Q: What does HSE06 hybrid DFT give for oxygen interstitial defect in amorphous In-Ga-Zn oxide of metal composition In:Ga:Zn = 5:1:6 (mean over sites, Fermi level at the conduction band minimum, against ½O2) (remark: a learned potential made the glass; not checked against measurements, and a related check on crystals missed)?
A: The formation energy of the defect in the 0 charge state is 0.80 eV and the formation energy of the defect in the -2 charge state is -0.58 eV.

Q: What does HSE06 (relaxed in HSE06) give for one Cl atom replacing one O atom in amorphous Ga-Zn oxide (Ga:Zn atomic ratio 5:1) (at an O site originally bonded to Ga at 1.84 Å, Ga at 1.92 Å, Ga at 1.96 Å, Fermi level at the conduction band minimum, against ½Cl2 and ½O2) (remark: a learned potential made the glass; not checked against measurements; one site in one model)?
A: The formation energy of the defect in the +1 charge state is 3.09 eV and the formation energy of the defect in the -1 charge state is 3.81 eV.

Q: What does HISS give for O_i in a-Ga-Zn-O (Ga:Zn = 1:5) (at a site where it rests at charge 0 as a peroxide ion, with O bonded to Zn at 2.01 Å, Zn at 2.05 Å, Zn at 2.08 Å, and O bonded to Zn at 2.00 Å, Zn at 2.14 Å, Fermi level at the conduction band minimum, against ½O2) (remark: a learned potential made the glass; not checked against measurements, and a related check on crystals missed; a single hole may be bound too weakly; one site in one model; a lower form of another sort isn't counted)?
A: The formation energy of the defect in the -1 charge state is -0.13 eV.

Q: What does r2SCAN+rVV10//rev-vdW-DF2 give for SiH<sub>3</sub>SiH<sub>2</sub> on (010)-oriented NiSi with a mixed Ni/Si terminating layer (crystal axes chosen so that b < a < c) (remark: the same calculation in rev-vdW-DF2 missed its lab check; an adsorbate has partly split)?
A: The ΔE<sub>f</sub> [SiH<sub>4</sub>(g)/H<sub>2</sub>(g) reference] is -1.56 eV.

Q: What does HSE06 (relaxed in HSE06) give for Cl_i in a-In-Ga-O (In:Ga = 1:2) (at a site where it rests at charge -1 as a chloride ion, with Cl bonded to Ga at 2.33 Å, Fermi level at the conduction band minimum, against ½Cl2) (remark: a learned potential made the glass; not checked against measurements; one site in one model; includes a lasting rearrangement of the glass)?
A: The formation energy of the defect in the -1 charge state is -0.29 eV.

Task: estimate the r2SCAN+rVV10//rev-vdW-DF2 result for ring-C6 adsorbed on Ru(10-15) (ring-C6: a ring of bare carbon atoms) (remark: the same calculation in rev-vdW-DF2 missed its lab check).
Answer: ΔE<sub>f</sub> [CH<sub>4</sub>(g)/H<sub>2</sub>(g) reference] 10.29 eV

Q: What does rev-vdW-DF2 give for CH<sub>2</sub>CH adsorbate on the aluminum-terminated (001) face of θ-CuAl<sub>2</sub> (remark: this method missed its lab check)?
A: The ΔE<sub>f</sub> [CH<sub>4</sub>(g)/H<sub>2</sub>(g) reference] is 1.34 eV.

Task: estimate the RPBE//rev-vdW-DF2 result for OC(O)CFO adsorbed on the Cu(111) surface (remark: the same calculation in rev-vdW-DF2 missed its lab check).
Answer: E<sub>form</sub> using H<sub>2</sub>O, CH<sub>4</sub>, HF and H<sub>2</sub> gases as references 5.16 eV